compound  functional  electron MFP at 300 K from r²SCAN [nm]
B2 IrAl  phonons alone in r2SCAN, at 300 K  123.4